crystal  system  functional  remark  result
amorphous Al2O3 surface at a coverage of 7.2 OH per nm²  C atom (in C2F3O2; bonded to 3 F and C) of reacted CF3COOH (split into C2F3O2 (on Al) and H (on O)), coverage 0.90 × 10¹⁴ cm⁻²  HSE06 ΔSCF on r²SCAN+rVV10 geometries  its lab check passed, but had no case like this; one small patch, and a learned potential made the glass; the surface is metastable, as it has a lower form; other products may be lower  C 1s core ionization energy (relative to the vacuum level of the surface with no adsorbate, calibrated using one experimental peak) 298.03 eV
reaction Hf(cyclo[CCHCHCHCH])* → Hf* + cyclo[CCHCHCHCH]* on Hf/N-terminated HfN(100)  -  harmonic transition-state theory on optB88-vdW//rev-vdW-DF2  the same calculation in rev-vdW-DF2 missed its lab check on barriers; the program warned about an electronic state; DFT didn't follow the whole path  log10 of the rate constant of the forward reaction in s⁻¹ at 200 °C -6.5; log10 of the rate constant of the forward reaction in s⁻¹ at 300 °C -3.1; log10 of the rate constant of the forward reaction in s⁻¹ at 400 °C -0.8; common logarithm of the rate constant of the back reaction in s⁻¹ per site, at 300 °C and unit coverages 8.2
gas-phase dissociation GaMe3(C2H4) → GaMe2(C2H4) + CH3  -  B2GP-PLYP-D3(BJ)//ωB97X-D3(BJ)  not checked against measurements  bond dissociation energy D_0 2.69 eV
cobalt (0001) bearing a complete H adlayer in the fcc positions  surface Co atom (bonded to 3 H and 9 Co; level with the surface's top heavy atom; one of 16 alike)  r²SCAN ΔSCF on r²SCAN+rVV10 geometries  its calibration, in a metal, may not carry over; about the mean of a spin-split line  Co 2p3/2 core-level binding energy (CLBE, Fermi-level reference, aligned to one measured peak) 778.36 eV
p(2×2) asymmetric-dimer reconstruction of bare Si(100)  etch step (*Si)2(*SiI)SiI → (*Si)2SiI2 + *Si (I moving from its neighbour; once the site has reacted with 1 I2), 1.18 nm² slab cell  rev-vdW-DF2//r²SCAN+rVV10  not checked against measurements; other bonds change too  reaction energy (to the product, at the best site found) 2.26 eV
gallium(III) nitride (GaN)  nearest-neighbor Ge(Ga)–V(Ga) pair, charge 0, spin 1, about C1 symmetry, nucleus: N with 3 Ga at 1.92 to 1.93 Å, with the most spin  HSE06 hybrid DFT  -  isotropic hyperfine parameter A_iso of ¹⁴N 18.3 MHz; b(¹⁴N) in A∥ = a + 2b 19.3 MHz; ¹⁴N NQCC 4.20 MHz; quadrupole asymmetry parameter 0.03; site spin magnetisation (Voronoi-cell integration) 0.850 electrons; s-orbital spin population in the atom's PAW sphere 0.024 electrons
Al(CH3)Cl2* → AlCl2* + CH3* on Al/Sc-terminated Al3Sc(111)  -  rev-vdW-DF2  this method puts whole depositions too far uphill  ΔE of reaction with adsorbates at infinite separation 0.22 eV
gas-phase dissociative electron attachment e⁻ + YH(NHMe)2 → YH(NHMe) + NHMe⁻  -  ωB97M-V//ωB97X-D3(BJ)  not checked against measurements  thermochemical onset at 0 K 3.58 eV
gas-phase dissociation Ni(EtCp)2 → Ni(EtCp) + EtCp  -  PBE0-D3(BJ)//ωB97X-D3(BJ)  not checked against measurements  bond dissociation energy D_0 3.52 eV
InGaZnO4 (amorphous, bare surface)  C atom (in C5H5Mg; bonded to H and 2 C, and to Zn of the surface) of reacted MgCp2 (split into C5H5Mg (on O and Zn) and C5H5 (on In)), coverage 0.86 × 10¹⁴ cm⁻²  r²SCAN ΔSCF on r²SCAN+rVV10 geometries  its lab check passed, but had no case like this; one small patch, and a learned potential made the glass; other products may be lower  C 1s core ionization energy (relative to the vacuum level of the surface with no adsorbate, calibrated using one experimental peak) 289.96 eV
bare AlN (10-10) substrate  surface Al atom (bonded to 3 N, and to F of the adsorbate; 0.1 Å above the adsorbate-free surface's top heavy atom; Al-N 1.84 to 1.92 Å, Al-adsorbate F 1.68 Å) beside reacted SF6 (split into F3S (on N) and 3 × F (on Al)), coverage 1.08 × 10¹⁴ cm⁻²  r²SCAN on r²SCAN+rVV10 geometries  other products may be lower  ground-state Bader charge of Al 2.44 e; Q_Bader of Al (final state, incl. core-hole charge) 2.79 e
La-doped wurtzite AlN with La on 8.33% of cation sites  (0001) growth plane, +1% biaxial strain, disorder represented by a single quasi-random Al44La4N48 supercell  HSE06 on r²SCAN+rVV10 geometries  this method missed its lab check  theoretical band gap (counting any defect levels) 4.2 eV